Computed values

* isolated neutral P–Ge atom pair, lowest state identified, spin-unrestricted SCF: scalar-relativistic r2SCAN number of unpaired electrons (nα − nβ) at r = 0.5 Å 1, number of unpaired electrons (nα − nβ) at r = 0.6 Å 1, number of unpaired electrons (nα − nβ) at r = 0.7 Å 1, number of unpaired electrons (nα − nβ) at r = 0.8 Å 1, number of unpaired electrons (nα − nβ) at r = 0.9 Å 1, number of unpaired electrons (nα − nβ) at r = 1 Å 1
* an isolated pair of neutral Sc and In atoms, lowest electronic state found, spin-unrestricted: scalar-relativistic LDA (remark: unlike r2SCAN's) number of unpaired electrons (nα − nβ) at r = 2.2 Å 2
* isolated neutral V–Hg atom pair, lowest state identified, spin-unrestricted SCF: scalar-relativistic r2SCAN number of unpaired electrons (nα − nβ) at r = 0.7 Å 3, number of unpaired electrons (nα − nβ) at r = 0.8 Å 3, number of unpaired electrons (nα − nβ) at r = 0.9 Å 3, number of unpaired electrons (nα − nβ) at r = 1 Å 3, number of unpaired electrons (nα − nβ) at r = 1.1 Å 3, number of unpaired electrons (nα − nβ) at r = 1.2 Å 5
* isolated neutral Rh–Ba atom pair, lowest state identified, spin-unrestricted SCF: scalar-relativistic r2SCAN number of unpaired electrons (nα − nβ) at r = 0.35 Å 1, number of unpaired electrons (nα − nβ) at r = 0.4 Å 1, number of unpaired electrons (nα − nβ) at r = 0.45 Å 1, number of unpaired electrons (nα − nβ) at r = 0.5 Å 1, number of unpaired electrons (nα − nβ) at r = 0.6 Å 3, number of unpaired electrons (nα − nβ) at r = 0.7 Å 3
* isolated neutral Na–La atom pair, lowest state identified, spin-unrestricted SCF: scalar-relativistic PBE0 (remark: unlike r2SCAN's) number of unpaired electrons (nα − nβ) at r = 1 Å 2, number of unpaired electrons (nα − nβ) at r = 1.1 Å 2
* isolated neutral Hf–Pt atom pair, lowest state identified, spin-unrestricted SCF: scalar-relativistic Hartree-Fock (remark: unlike r2SCAN's) number of unpaired electrons (nα − nβ) at r = 0.45 Å 0.00, number of unpaired electrons (nα − nβ) at r = 0.8 Å 4, number of unpaired electrons (nα − nβ) at r = 1.2 Å 4, number of unpaired electrons (nα − nβ) at r = 1.5 Å 2, number of unpaired electrons (nα − nβ) at r = 1.6 Å 2, number of unpaired electrons (nα − nβ) at r = 1.8 Å 2
* isolated neutral Mg–In atom pair, lowest state identified, spin-unrestricted SCF: scalar-relativistic r2SCAN number of unpaired electrons (nα − nβ) at r = 0.5 Å 1, number of unpaired electrons (nα − nβ) at r = 0.6 Å 1, number of unpaired electrons (nα − nβ) at r = 0.7 Å 1, number of unpaired electrons (nα − nβ) at r = 0.8 Å 1, number of unpaired electrons (nα − nβ) at r = 0.9 Å 3, number of unpaired electrons (nα − nβ) at r = 1 Å 3
* isolated neutral Ca–Sc atom pair, lowest state identified, spin-unrestricted SCF: scalar-relativistic LDA (remark: unlike r2SCAN's) number of unpaired electrons (nα − nβ) at r = 0.3 Å 1, number of unpaired electrons (nα − nβ) at r = 2.6 Å 3, number of unpaired electrons (nα − nβ) at r = 2.8 Å 3
* isolated neutral Ti–Br atom pair, lowest state identified, spin-unrestricted SCF: scalar-relativistic r2SCAN number of unpaired electrons (nα − nβ) at r = 0.25 Å 1, number of unpaired electrons (nα − nβ) at r = 0.3 Å 1, number of unpaired electrons (nα − nβ) at r = 0.35 Å 1, number of unpaired electrons (nα − nβ) at r = 0.4 Å 1, number of unpaired electrons (nα − nβ) at r = 0.45 Å 1, number of unpaired electrons (nα − nβ) at r = 0.5 Å 1
* an isolated pair of neutral Co and Sb atoms, lowest electronic state found, spin-unrestricted: scalar-relativistic MP2 (remark: less sure, as one determinant describes the pair poorly; unlike r2SCAN's) number of unpaired electrons (nα − nβ) at r = 1.2 Å 0.00
* isolated neutral Sn–W atom pair, lowest state identified, spin-unrestricted SCF: scalar-relativistic r2SCAN number of unpaired electrons (nα − nβ) at r = 1 Å 0.00, number of unpaired electrons (nα − nβ) at r = 1.1 Å 0.00, number of unpaired electrons (nα − nβ) at r = 1.2 Å 2, number of unpaired electrons (nα − nβ) at r = 1.3 Å 2, number of unpaired electrons (nα − nβ) at r = 1.4 Å 2, number of unpaired electrons (nα − nβ) at r = 1.6 Å 4
* free pair of neutral aluminum atoms, lowest state identified, spin-unrestricted SCF: scalar-relativistic MP2 (remark: unlike r2SCAN's) number of unpaired electrons (nα − nβ) at r = 0.15 Å 0.00
* isolated neutral Pd–Os atom pair, lowest state identified, spin-unrestricted SCF: scalar-relativistic ωB97M-V (remark: unlike r2SCAN's) number of unpaired electrons (nα − nβ) at r = 1.2 Å 0.00, number of unpaired electrons (nα − nβ) at r = 1.4 Å 0.00, number of unpaired electrons (nα − nβ) at r = 1.6 Å 2
* isolated neutral Co–Ir atom pair, lowest state identified, spin-unrestricted SCF: scalar-relativistic CCSD(T) (remark: less sure, as one determinant describes the pair poorly; unlike r2SCAN's) number of unpaired electrons (nα − nβ) at r = 1.5 Å 2
* isolated neutral Cu–Os atom pair, lowest state identified, spin-unrestricted SCF: scalar-relativistic MP2 (remark: unlike r2SCAN's) number of unpaired electrons (nα − nβ) at r = 1.5 Å 1
* an isolated pair of neutral C and In atoms, lowest electronic state found, spin-unrestricted: scalar-relativistic Hartree-Fock (remark: unlike r2SCAN's) number of unpaired electrons (nα − nβ) at r = 1.6 Å 3